Ba₂AlBiO₆ (space group Fm3̄m, no. 225)
functional: HSE
computed minimum vertical band gap: 1.456 eV

Tl₂Se₅ (space group I4/m, no. 87)
functional: HSE
computed minimum vertical band gap: 1.605 eV